When the Re–vacancy pair moving on the Mo sublattice in bcc Mo (path: the lowest for long-range travel) is calculated with PBEsol (remark: a rival form or path lies close; this method missed its lab check), the migration barrier at a hydrostatic volumetric strain of -1.5% is 1.534 eV, the migration barrier at a hydrostatic volumetric strain of +1.5% is 1.540 eV, the diffusion barrier with -2% equibiaxial strain applied in the (110) plane (most favourable orientation) is 1.455 eV, the diffusion barrier with +2% equibiaxial strain applied in the (110) plane (most favourable orientation) is 1.457 eV, the Em under [100] uniaxial stress at -1% strain (most favourable orientation) is 1.535 eV and the Em under [100] uniaxial stress at +1% strain (most favourable orientation) is 1.541 eV. We ran RPBE on H_i diffusion in alpha-Co (path: the lowest for long-range travel) (remark: a rival form or path lies close; this method missed its lab check) and found that its migration barrier at a hydrostatic volumetric strain of -1.5% is 0.545 eV, its migration barrier at a hydrostatic volumetric strain of +1.5% is 0.500 eV, its migration barrier Em (ε_biaxial = -2%, (001) plane) is 0.527 eV, its migration barrier Em (ε_biaxial = +2%, (001) plane) is 0.504 eV, its Em under [100] uniaxial stress at -1% strain (most favourable orientation) is 0.516 eV and its Em under [100] uniaxial stress at +1% strain (most favourable orientation) is 0.506 eV. We ran r2SCAN on Li migration by the interstitial mechanism in InGaZnO4 [P2/m] (with its cations ordered, path: the lowest for long-range travel along one line, charge +1) (remark: a rival form or path lies close; not checked against measurements) and found that its migration barrier at a hydrostatic volumetric strain of -1.5% is 0.372 eV, its migration barrier at a hydrostatic volumetric strain of +1.5% is 0.287 eV, its migration barrier Em (ε_biaxial = -2%, (001) plane) is 0.331 eV, its migration barrier Em (ε_biaxial = +2%, (001) plane) is 0.342 eV, its activation energy for migration with uniaxial stress along [100] giving -1% strain is 0.368 eV and its activation energy for migration with uniaxial stress along [100] giving +1% strain is 0.288 eV. When F_i diffusion in cubic In2O3 (path: the lowest for long-range travel, charge -1) is calculated with r2SCAN (remark: not checked against measurements), the migration barrier at a hydrostatic volumetric strain of -1.5% is 1.792 eV, the migration barrier at a hydrostatic volumetric strain of +1.5% is 1.747 eV, the diffusion barrier with -2% equibiaxial strain applied in the (001) plane (most favourable orientation) is 1.616 eV, the diffusion barrier with +2% equibiaxial strain applied in the (001) plane (most favourable orientation) is 1.610 eV, the Em under [110] uniaxial stress at -1% strain (most favourable orientation) is 1.757 eV and the Em under [110] uniaxial stress at +1% strain (most favourable orientation) is 1.731 eV. We ran PBEsol on the Mo–vacancy pair moving on the Nb sublattice in body-centered cubic Nb (path: the lowest for long-range travel) (remark: this method makes the host too soft in shear; a rival form or path lies close; an unconfirmed saddle; this method missed its lab check) and found that its migration barrier at a hydrostatic volumetric strain of -1.5% is 1.137 eV, its migration barrier at a hydrostatic volumetric strain of +1.5% is 1.132 eV, its diffusion barrier with -2% equibiaxial strain applied in the (110) plane (most favourable orientation) is 1.041 eV, its diffusion barrier with +2% equibiaxial strain applied in the (110) plane (most favourable orientation) is 1.062 eV, its Em under [100] uniaxial stress at -1% strain (most favourable orientation) is 1.123 eV and its Em under [100] uniaxial stress at +1% strain (most favourable orientation) is 1.121 eV. We ran r2SCAN on C migration by the vacancy mechanism in diamond cubic Si [Fd-3m] (path: the lowest for long-range travel, on Si's site, paired with a vacancy of Si, charge -1) (remark: a rival form or path lies close; this method missed its lab check) and found that its migration barrier at a hydrostatic volumetric strain of -1.5% is 2.658 eV, its migration barrier at a hydrostatic volumetric strain of +1.5% is 2.783 eV, its diffusion barrier with -2% equibiaxial strain applied in the (001) plane (most favourable orientation) is 2.344 eV, its diffusion barrier with +2% equibiaxial strain applied in the (001) plane (most favourable orientation) is 2.444 eV, its Em under [110] uniaxial stress at -1% strain (most favourable orientation) is 2.643 eV and its Em under [110] uniaxial stress at +1% strain (most favourable orientation) is 2.626 eV. We ran r2SCAN on Ga_i diffusion in cubic Y2O3 [Ia-3] (path: the lowest for long-range travel, charge +1) (remark: a rival form or path lies close; not checked against measurements) and found that its migration barrier at a hydrostatic volumetric strain of -1.5% is 0.615 eV, its migration barrier at a hydrostatic volumetric strain of +1.5% is 0.456 eV, its diffusion barrier with -2% equibiaxial strain applied in the (001) plane (most favourable orientation) is 0.502 eV, its diffusion barrier with +2% equibiaxial strain applied in the (001) plane (most favourable orientation) is 0.314 eV, its Em under [110] uniaxial stress at -1% strain (most favourable orientation) is 0.570 eV and its Em under [110] uniaxial stress at +1% strain (most favourable orientation) is 0.537 eV. When Ga_i diffusion in 2H-AlN (path: the lowest for long-range travel within one plane, charge +1) is calculated with r2SCAN (remark: a rival form or path lies close; not checked against measurements), the migration barrier at a hydrostatic volumetric strain of -1.5% is 0.370 eV, the migration barrier at a hydrostatic volumetric strain of +1.5% is 0.302 eV, the migration barrier Em (ε_biaxial = -2%, (001) plane) is 0.311 eV, the migration barrier Em (ε_biaxial = +2%, (001) plane) is 0.361 eV, the Em under [100] uniaxial stress at -1% strain (most favourable orientation) is 0.334 eV and the Em under [100] uniaxial stress at +1% strain (most favourable orientation) is 0.383 eV.